Calculated properties

When the reaction Hf-O + NH3 → Hf-NH2 + H-O of one molecule with one Hf-O bond in HfAl$_{2}$O$_{5}$ glass (after reaction, site: 1.96 Å Hf–O bond selected for low product energy, Hf coordinated by 6 O, leaving O by 2 Hf, angle to the bond 139°) is calculated with r2SCAN+rVV10 (remark: a learned potential made the glass; other bonds change too), the distance from the attacked Hf to the leaving O is 3.94 Å, the distance from the attacked Hf to the molecule's N is 2.18 Å, the distance from the molecule's N to the transferred H is 3.73 Å and the distance from the leaving O to the transferred H is 0.98 Å. When the reaction Hf-O + NH3 → Hf-NH2 + H-O of one molecule with one Hf-O bond in amorphous La2Hf2O7 (at one 2.02 Å bond picked as typical, with the attacked Hf bonded to 6 O, and the leaving O to 2 Hf and 1 La at angles of 104° and 138° to the bond, in the product) is calculated with r2SCAN+rVV10 (remark: a learned potential made the glass; other bonds change too; the attacked bond doesn't fully break), the distance from the attacked Hf to the leaving O is 2.15 Å, the distance from the attacked Hf to the molecule's N is 2.26 Å, the distance from the molecule's N to the transferred H is 2.35 Å and the distance from the leaving O to the transferred H is 1.01 Å.